an adatom of In on free-standing monolayer 1T-ZrS2
functional: hybrid DFT (HSE06)
remark: such sites, shapes and spins missed their lab check
height of the In atom above the sheet's outer atomic plane (charge +1): 2.14 Å
Bader charge of the In atom (charge +1): 0.80 e
net spin moment (charge -1): 2 μB
distance from the In atom to its nearest neighbour, S (charge -1): 2.89 Å
height of the In atom above the sheet's outer atomic plane (charge -1): 2.05 Å
Bader charge of the In atom (charge -1): 0.71 e